Calculations on the (11-20) surface of NbSi3C4 (P3m1) (4.7 Å film) with PBEsol yield a mean distance to the nearest neighbour of 1.850 Å, a distance between the film's outermost nuclei of 3.360 Å and a shortest distance between two atoms of 1.789 Å.

With PBEsol, we obtain for the (110) ThSi2-type BaGe2 surface (I41/amd, No. 141) (6.7-Å-thick slab) a mean distance to the nearest neighbour of 2.748 Å, a distance between the film's outermost nuclei of 4.971 Å and a shortest distance between two atoms of 2.388 Å.